Simulation summary

When NEt3 adsorbed on amorphous SiO2 with 2.1 OSiMe3 and 2.1 OH per nm² (coverage 0.69 per nm², intact) is calculated with r2SCAN+rVV10 (remark: one small patch, and a learned potential made the glass; the surface is metastable, as it has a lower form), the nearest nonbonded approach of adsorbate H to surface O is 2.47 angstrom.